DFT results

With GGA-PBEsol, we obtain for Fe2PtNi5 (space group Pmm2) (+2% uniaxial strain along [001]) a net magnetic moment μ of 1.17 Bohr magnetons per atom. Calculations on Al3IrMn3Sn (space group No. 187) (-0.8% biaxial strain in the (0001) plane) with DFT-LDA yield a net magnetic moment μ of 0.64 Bohr magnetons per atom. Calculations on Na2Mn4Zn2O7 (space group P42/mnm) with r²SCAN yield a net magnetic moment μ of 0.00 Bohr magnetons per atom. With optB86b-vdW, we obtain for a 2D slab of Se4SnV a net magnetic moment μ of 0.14 Bohr magnetons per atom. Calculations on Cu5Mn4SrZn2 (space group No. 127) with GGA-PBE yield a net magnetic moment μ of 1.19 Bohr magnetons per atom. With r²SCAN, we obtain for a sheet of CrGaBr6 a net magnetic moment μ of 0.38 Bohr magnetons per atom. With r²SCAN, we obtain for La4CuVO8 (space group Cmmm) a net magnetic moment μ of 0.15 Bohr magnetons per atom. With HSE03, we obtain for CoMgO2 (space group No. 166) a net magnetic moment μ of 0.75 Bohr magnetons per atom. With DFT-LDA, we obtain for CoRh (space group No. 187) (+1% biaxial strain in the (0001) plane) a net magnetic moment μ of 0.92 Bohr magnetons per atom. Calculations on Mn2NiO18V6 (space group No. 2) with PBE+U yield a net magnetic moment μ of 0.44 Bohr magnetons per atom. Calculations on MnOTe (space group No. 44) (+1% biaxial strain in the (001) plane) with GGA-PBE yield a net magnetic moment μ of 0.00 Bohr magnetons per atom. With GGA-PBE, we obtain for FeN2Ta (space group No. 187) a net magnetic moment μ of 0.75 Bohr magnetons per atom. Calculations on Mn2Ni4ZnGe (space group C2/m) (+2.4% uniaxial strain along [001]) with SCAN yield a net magnetic moment μ of 1.14 Bohr magnetons per atom. Calculations on Na5NiO2S (space group No. 123) with DFT-LDA yield a net magnetic moment μ of 0.11 Bohr magnetons per atom. With DFT-LDA, we obtain for MnTe2 (space group No. 205) a net magnetic moment μ of 0.35 Bohr magnetons per atom. Calculations on NiO3Zr (space group No. 161) with r²SCAN yield a net magnetic moment μ of 0.00 Bohr magnetons per atom.